Calculated properties

Formula & Symmetry & System & Functional & Result \\
\hline
Co3Ru3Al5Ge & Cmm2 & - & LDA & mean density of states in a window of roughly ±0.4 eV centred on E$_F$ 0.550 states/eV per atom \\
tetragonal zircon bismuth vanadium tetraoxide & I4$_1$/amd & +2.4% biaxial strain in the (001) plane & r²SCAN & lattice strain Δd/d$_0$ of the (001) planes -1.383 % \\
orthorhombic MgHg$_2$Te$_3$ & Cmc2$_1$ & - & PBEsol & CBM effective mass 0.04 m_0 \\
trigonal BaSn$_2$Te$_3$ & P$\bar{3}$m1 & P3m1 order with 33% unlike pairs & PBEsol & direction-averaged hole mass m$_h$ (harmonic mean) 0.202 m_0; energy relative to the P$\bar{3}$m1 ordering with 33% unlike pairs -1.873 meV per atom \\